Computed values

formula, space group, measured, theory, modulus of rigidity [GPa], Young's modulus (Y) [GPa], Poisson's ratio, calculated density [g/cm^3], K [GPa], universal anisotropy
Bi2CuO7S, C2/c, -, r2SCAN meta-GGA, 23.4, 62.3, 0.33, 6.91, 58.3, 2.7
Al2Rh2CoCrTi2, P-4m2, -, r2SCAN meta-GGA, 103, 258, 0.25, 7.05, 172, 0.36
YZrPt2, P21/m, -, r2SCAN meta-GGA, 34.9, 96.4, 0.38, 11.5, 133, 0.91
Ga2ZnSr8, C2/m, -, r2SCAN meta-GGA, 10.7, 26.7, 0.25, 3.51, 16.9, 1.3
V3MnO9, C2/c, -, r2SCAN+U, 25.0, 62.3, 0.25, 2.99, 38.3, 0.61
Sr3CuIrO6, C2/c, -, r2SCAN meta-GGA, 53.4, 138, 0.29, 6.73, 110, 0.25
cubic caesium calcium bromide, -, CsCaBr3 (Pm-3m): density = 3.72 g/cm³ (Eu2+-doped), r2SCAN+rVV10, 13.7, 34.7, 0.26, 3.79, 24.4, 0.93
Rh(Se2O5)(SeO4), Cc, -, r2SCAN meta-GGA, 26.0, 67.2, 0.29, 4.42, 52.3, 1.1